Computed values

Formula, Symmetry, Case, Method, Result
InGaS2, "R3m, no. 160", "uniaxial strain ∥ [0001]: +1%, transverse dimensions constant", HSE06+D3(BJ), lowest zone-center optical phonon frequency (negative if imaginary) 23.57 cm⁻¹
Zn2Ga2O5, "R3m, no. 160", (10-10) in-plane biaxial strain of -1.5%, GGA-PBEsol, lowest zone-center optical phonon frequency (negative if imaginary) 60.66 cm⁻¹
Zr3GaC, "Pm-3m, no. 221", -, HSE03, lowest zone-center optical phonon frequency (negative if imaginary) 117.9 cm⁻¹
CuNbO3, C2/m, -2% biaxial strain in the (001) plane, r²SCAN, lowest zone-center optical phonon frequency (negative if imaginary) 39.70 cm⁻¹
Na2Ag2TiS4, "C222, no. 21", -, r²SCAN, lowest zone-center optical phonon frequency (negative if imaginary) -49.48 cm⁻¹; ⟨ε∞⟩ 4.737; directionally averaged long-wavelength refractive index 2.176
AgAlSiTe4, "I-4, no. 82", -, GGA-PBEsol, "lowest zone-center optical phonon frequency (negative if imaginary) 46.63 cm⁻¹; ⟨ε∞⟩ 10.74; direction-averaged lattice contribution to the thermal conductivity at room temperature 2.335 W/mK; lattice thermal conductivity perpendicular to the c axis at room temperature 2.323 W/mK; κL,c(300 K) 2.357 W/mK; average κL at room temperature (isotopically pure) 2.378 W/mK"
Pt3Au2, R-3m, -, MACE-MPA-0 (machine-learned potential), lowest zone-center optical phonon frequency (negative if imaginary) 32.83 cm⁻¹
A15 tungsten, -, (001) in-plane biaxial strain of -1.5%, HSE, lowest zone-center optical phonon frequency (negative if imaginary) 100.2 cm⁻¹